Simulation summary

[r2SCAN meta-GGA] Ni3Cu2Si2 [R-3m]: minimum nickel–silicon bond distance d_min = 2.23 Å, minimum nickel–copper bond distance d_min = 2.48 Å